DFT-PBEsol predicts that BeMg2BN3 (P6_3/mmc, hexagonal) has an average volume per atom of 10.8 A^3/atom.
OFR2 gives MoV5 (P-3m1, trigonal) (under biaxial strain of +2.4% in the (0001) plane, other dimensions fixed) a calculated bandgap energy of 0.00 eV.